B2 CuPd, Nb-for-Pd substitution, 1 of 16 replaced / r²SCAN / energy of substitution: -0.06 eV
CaNi4O8 (R-3m), F substituting for O (site 1 of 2), 1 in 16 / r²SCAN / energy of substitution: -1.46 eV
PdRh7 (Fm-3m, cubic), Li-for-Pd substitution, 1 of 4 replaced / MACE-MPA-0 (machine-learned potential) / energy of substitution: -0.53 eV
Au2Ca2Ba (Cmc2_1, orthorhombic), Sr-for-Ba substitution, 1 of 6 replaced / r2SCAN+SOC (remark: doubtful: it includes the strain energy of another functional's geometry) / energy of substitution: 0.02 eV
Sc2BaTe4 (Cmcm, orthorhombic), Pb-for-Sc substitution, 1 of 8 replaced / HSE (remark: doubtful: it includes the strain energy of another functional's geometry) / energy of substitution: 3.47 eV
Zn2Hg3Te5 (F222, orthorhombic), I-for-Te substitution (site 2 of 3), 1 of 15 replaced / BEEF-vdW (remark: doubtful: it includes the strain energy of another functional's geometry) / energy of substitution: 0.01 eV
LaTaO4 (Cmc21), In substituting for Ta, 1 in 4 / SevenNet-l3i5 (machine-learned potential) / energy of substitution: 7.83 eV
Sn2S3Te, Nb-for-Sn substitution (next to 4 S and 2 Te) in a sheet, 1 of 12 replaced / MACE-MPA-0 (machine-learned potential) / energy of substitution: -1.40 eV
Pt4Rh (R-3m, rhombohedral), Ir-for-Pt substitution (next to 12 Pt), 1 of 28 replaced / BLYP (remark: doubtful: it includes the strain energy of another functional's geometry) / energy of substitution: 0.29 eV
Ba2LaNbO6 (C2/m), Te substituting for Nb, 1 in 4 / MACE-MPA-0 (machine-learned potential) / energy of substitution: 5.36 eV
Ga5Cu2Ba (Immm, orthorhombic), Co-for-Cu substitution, 1 of 8 replaced / PET-OMat-S (machine-learned potential) / energy of substitution: -0.23 eV
magnesium tetraboride (Pnma, orthorhombic), Cu-for-Mg substitution, 1 of 8 replaced / r²SCAN / energy of substitution: 1.94 eV